{"formula": "ZnCd3STe3", "sg": "R3m, rhombohedral", "case": "(11-20) surface plane, 6.6 Å film", "xc": "DFT-PBEsol", "E_vac − E_VBM [eV]": 5.38}
{"formula": "PdCoZr4", "sg": "P4/mcc, tetragonal", "case": "(1 0 1) surface plane, 8.2 Å film", "xc": "DFT-r2SCAN", "surface energy [J/m²]": 1.82}